Calculated properties

Crystal & Space group & Case & Method & Remark & Result & observed \\
\hline
zinc-blende CdS & F-43m & - & r2SCAN meta-GGA & - & calculated band gap 1.6 eV & band gap 2.31 eV (zincblende, direct) \\
ordered CdTe$_{0.5}$Se$_{0.5}$ & P$\bar{4}$m2 & - & PBE+D3(BJ) & - & volume 32 Å³ per atom & - \\
ZrTi$_2$N$_3$ & P$\bar{3}$m1 & neutral point defect Va$_{\mathrm{N}}$ (next to 3 Ti and 3 Zr), 24-atom cell, from the pure elements & PET-MAD-S 1.6 (machine-learned potential) & - & formation energy 2.8 eV & - \\
trititanium aluminide(0001) surface & P6$_3$/mmc & 6.9 Å film & EAM (force field) & - & surface energy 1.2 J/m² & - \\
Cu$_3$Zn & Pmmm & - & DFT (PBEsol) & - & volume 12 Å³ per atom & - \\
Ba2LaNbO6 & C2/m & (010) surface, 12.1 Å film & DFT (PBE) & doubtful: it includes the strain energy of another functional's geometry & surface energy 1.0 J/m² & - \\
ordered PbS$_{0.25}$Se$_{0.75}$(110) surface & P4/mmm & 12.1 Å film & r2SCAN+rVV10 & doubtful: the k-points may have missed a band edge, or a crossing of bands & ionization potential 4.6 eV & - \\
BaGa$_2$H$_2$ & P$\bar{3}$m1 & point defect Si$_{\mathrm{Ga}}$, 1 in 12 & r2SCAN meta-GGA & doubtful & mean distance from the doped site to its nearest neighbour 1.557 Å & - \\